Calculated properties

L12 Pd3Ti in Pm-3m, on the lattice of TiZn3 by DFT-PBEsol -> avg. NN distance rNN 2.726 Å, mean Pd-site bond distance (CN = 12) 2.726 Å
SnPbSe2 in R-3m, on the lattice of PbSnS2 by DFT-PBEsol -> avg. NN distance rNN 2.893 Å, mean Se-site bond distance (CN = 6) 2.912 Å
rock-salt SrTe in Fm-3m, +3.6% biaxial strain in the (111) plane, other dimensions held by DFT-PBEsol -> avg. NN distance rNN 3.383 Å, min. Sr–1NN distance 3.383 Å, maximum distance from Sr to its first-shell neighbors 3.383 Å
9R lithium in R-3m, +3.38% shear strain between [11-20] and [0001] by DFT-r2SCAN -> avg. NN distance rNN 3.066 Å, min. Li–1NN distance 3.066 Å, maximum distance from Li to its first-shell neighbors 3.153 Å
Ni2CaP2 in I4/mmm, on the lattice of LaNi2P2 by DFT-PBEsol -> avg. NN distance rNN 2.447 Å, mean Ca-site bond distance (CN = 16) 3.073 Å
quartz (silica) in P3_121, +2% biaxial strain in the (0001) plane, other dimensions held by DFT-PBEsol -> avg. NN distance rNN 1.622 Å, min. Si–1NN distance 1.622 Å, maximum distance from Si to its first-shell neighbors 1.624 Å
InGa3P4 in P-4m2, on the lattice of InGa3As4 by DFT-PBEsol -> avg. NN distance rNN 2.480 Å, mean P-site bond distance (CN = 4) 2.499 Å
ZnBeS2 in P3m1, +3% biaxial strain in the (0001) plane, other dimensions held by DFT-PBEsol -> avg. NN distance rNN 2.189 Å, min. Zn–1NN distance 2.309 Å, maximum distance from Zn to its first-shell neighbors 2.331 Å
TiHf3N4 in P4/mmm, on the lattice of Hf3ZrN4 by DFT-PBEsol -> avg. NN distance rNN 2.205 Å, mean Ti-site bond distance (CN = 6) 2.244 Å
CsCl-type AuLu, +3% biaxial strain in the (001) plane, other dimensions held by DFT-PBEsol -> avg. NN distance rNN 3.073 Å, min. Au–1NN distance 3.073 Å, maximum distance from Au to its first-shell neighbors 3.073 Å
Al2CuCo in Fm-3m, on the lattice of RhCuAl2 by DFT-PBEsol -> avg. NN distance rNN 2.571 Å, mean Co-site bond distance (CN = 8) 2.571 Å
SnGa2Li in Fm-3m, on the lattice of LiAg2Sn by DFT-PBEsol -> avg. NN distance rNN 2.836 Å, mean Ga-site bond distance (CN = 8) 2.836 Å
Al2BAs3 in P3m1, +1.2% shear strain between [1-100] and [0001] by DFT-PBEsol -> avg. NN distance rNN 2.266 Å, min. Al–1NN distance 2.388 Å, maximum distance from Al to its first-shell neighbors 2.467 Å
Zr3MoAl2N2 in P3m1, on the lattice of Ti3MoAl2N2 by DFT-PBEsol -> avg. NN distance rNN 2.255 Å, mean Zr-site bond distance (CN = 3) 2.145 Å
Sr2NH (strontium nitride hydride) in R-3m, +2.4% uniaxial strain along [11-20], other dimensions held by DFT-PBEsol -> avg. NN distance rNN 2.621 Å, min. N–1NN distance 2.560 Å, maximum distance from N to its first-shell neighbors 2.591 Å
SrZn2Ge2 in I4/mmm, on the lattice of SrNi2Ge2 by DFT-PBEsol -> avg. NN distance rNN 2.581 Å, mean Zn-site bond distance (CN = 4) 2.459 Å